crystal & space group & functional & electronic density of states near the Fermi level (within about 0.2 eV) [states/eV per atom] \\
\hline
LuPdGe & #186 & DFT-r2SCAN & 0.619 \\